r2SCAN predicts that Al4Si3O12 [Pnma] has a lattice thermal conductivity κa at room temperature from r2SCAN BTE calculations of 7.18 W/mK, a b-axis κl at room temperature obtained by solving the BTE with the r²SCAN functional of 5.11 W/mK, a lattice thermal conductivity along the c axis at room temperature (BTE, r2SCAN) of 4.32 W/mK, a Λ50 at room temperature (phonon BTE, r2SCAN) of 19.3 nm, an average LTC at room temperature excluding isotope scattering, from r2SCAN Boltzmann transport calculations of 5.64 W/mK and a 4-phonon to total scattering rate ratio for heat-carrying modes (phonon BTE, r2SCAN, 300 K) of 5.1 %.

r2SCAN+rVV10 predicts that Ag3CuSi2Te6 [P1] has a lattice thermal conductivity κa at room temperature from r2SCAN BTE calculations of 0.53 W/mK, a b-axis κl at room temperature obtained by solving the BTE with the r²SCAN functional of 0.55 W/mK, a lattice thermal conductivity along the c axis at room temperature (BTE, r2SCAN) of 0.57 W/mK, a Λ50 at room temperature (phonon BTE, r2SCAN) of 16.4 nm, an average LTC at room temperature excluding isotope scattering, from r2SCAN Boltzmann transport calculations of 0.55 W/mK and a 4-phonon to total scattering rate ratio for heat-carrying modes (phonon BTE, r2SCAN, 300 K) of 25.2 %.